Computed values

Calculations on an S atom (bonded to H and C, and to 2 Mo of the surface) of intact adsorbed PhSH on Mo(110) (clean surface) (0.89 nm⁻² coverage) with r²SCAN+rVV10 (remark: at best metastable, as a reacted form is lower) yield a S–H bond length of 1.38 Å, a S–C bond length of 1.78 Å, a closest S–Mo contact distance to the surface of 2.43 Å, a d_max(S–Mo_surf) of 2.52 Å and a height above the topmost non-hydrogen atom of the adsorbate-free surface of 2.0 Å.
Calculations on an S atom (bonded to H and C, and to Si of the surface) of intact adsorbed EtSH on bare Si(100) p(2×2) surface with tilted dimers (0.85 nm⁻² coverage) with r²SCAN+rVV10 (remark: at best metastable, as a reacted form is lower) yield a S–H bond length of 1.37 Å, a S–C bond length of 1.83 Å, a bond length between adsorbate S and surface Si of 2.31 Å and a height above the topmost non-hydrogen atom of the adsorbate-free surface of 1.7 Å.